formula  system  method  remark  result
free-standing Hf<sub>0.5</sub>Zr<sub>0.5</sub>O<sub>2</sub> slab (parent phase: non-polar orthorhombic Pbcn, orientation: (111), cation layers: 5)  hkl relative to a 4.9 Å × 5.7 Å × 5.2 Å cell, alternating Hf and Zr cation planes, unpassivated  r2SCAN+rVV10  the same calculation in HSE06 missed its lab check; it may have no barrier to the lower form; only metastable; the k-mesh can miss a band edge  bulk-based ionization potential (IP) of the surface with higher E<sub>vac</sub> 7.81 eV; IE from the bulk valence band edge (lower-E<sub>vac</sub> face) 7.65 eV
free-standing (-111) slab of monoclinic (P21/c) HfO<sub>2</sub> with 5 cation layers  with 1 adsorbed H<sub>2</sub>O per face in a 44 Å² surface unit cell  r2SCAN+rVV10  the same calculation in HSE06 missed its lab check; sensitive to the arrangement of H; the k-mesh can miss a band edge  average bulk-referenced IP of the two surfaces 6.45 eV
a free-standing (-101) film of 8 cation layers cut from monoclinic (P21/c) ZrO2  with 1 × (O added as a peroxide) on each face per 35 Å² cell  one-shot HSE06 on r2SCAN+rVV10 orbitals and geometries  this method missed its lab check; the k-mesh can miss a band edge  bulk-based ionization potential (IP) of the surface with higher E<sub>vac</sub> 8.93 eV; IE from the bulk valence band edge (lower-E<sub>vac</sub> face) 7.80 eV